Calculated properties

| Crystal | Space group | Case | Method | Result |
|---|---|---|---|---|
| Al₂Pt₂Ca | I4/mmm, tetragonal | (105) surface | DFT (r2SCAN) | WF 3.56 eV |
| BeZnGe₂N₄ | Pc, monoclinic | Ga_Ge | the study of a defect (r2SCAN, against HSE06's band edges, with one trapped carrier's self-interaction removed) | E_f(defect) at EF = (EV + EC)/2 for the most favorable chemical potentials 0.75 eV |